BaSr2PbCl8 (Pmmm) / hybrid DFT (HSE06) / computed smallest direct band-gap energy Eg,dir 5.43 eV / computed band gap including spin-orbit coupling 4.55 eV / computed smallest same-k valence-to-conduction gap with SOC 4.65 eV
Na3Y2MnSe6 (C2/m) / hybrid DFT (HSE06) / computed smallest direct band-gap energy Eg,dir 0.39 eV
RhSbO4 (P21/c) / DFT (r2SCAN) / computed smallest direct band-gap energy Eg,dir 1.06 eV / computed band gap including spin-orbit coupling 0.91 eV
BaCu2P2Se6 (P-1) / hybrid DFT (HSE06) / computed smallest direct band-gap energy Eg,dir 2.18 eV / computed band gap including spin-orbit coupling 1.99 eV